Simulation summary

DFT-PBEsol predicts that the (130) surface of Ti3CuO (Cmcm) has a surface energy γ of 1.91 J/m².
DFT-r2SCAN predicts that the tetragonal MgMn5O8 (001) surface (I-4m2) has a surface energy γ of 0.70 J/m².
DFT-r2SCAN gives the (331) surface of Ba2ZnWO6 (Fm-3m) a surface energy γ of 1.09 J/m².
r²SCAN+rVV10 gives a (001) slab of monoclinic TiTe3 (titanium tritelluride) (P21/m) a surface energy γ of 0.21 J/m².
DFT-PBEsol predicts that the monoclinic Ca2ScTaO6 (001) surface (P21/c) has a surface energy γ of 1.26 J/m².
DFT-r2SCAN gives the orthorhombic beryllium silicon nitride (120) surface a surface energy γ of 2.52 J/m².
DFT-r2SCAN predicts that the (100) surface of Ca3ZnAl4O10 (Pca21) has a surface energy γ of 1.50 J/m².
DFT-PBEsol gives the triclinic Ti4Nb3Mo2 (01-3) surface (P-1) a surface energy γ of 2.28 J/m².